GeLiPdY [F-43m, #216] was studied in PBE0, where its calculated band gap equals 1.33 eV.
Within r2SCAN, ordered Ga0.2Al0.8N [Immm, #71] (-3% uniaxial strain along [010]) is found to have a lowest optical phonon at the zone centre (negative if imaginary) of 154.3 cm⁻¹, a mean lattice thermal conductivity at 300 K of 31.51 W/(m K) and a mean lattice thermal conductivity at 300 K with a single isotope of each element of 31.74 W/(m K).